Calculated properties

Task: estimate the transition-state theory on rev-vdW-DF2//r2SCAN+rVV10 result for the reaction MoCl5 → MoCl4* + Cl* at a full inhibitor layer of pyridine (bound by pyridine → C5H4N* + ½ H2; 5.2 per nm²), less one molecule per cell, on pristine cubic TaN(100), distorted (1.54 nm² periodic slab, gas held at 10 Pa) (remark: not checked against measurements; each molecule is taken to wait as the bound ion; from a constrained structure, not a true saddle; the ideal slab's distortion is peculiar to this cell; the top may be a constrained point on the way into the layer; with estimated vibrations).
Answer: log10 of the backward rate constant (s⁻¹) at 400 °C 10.6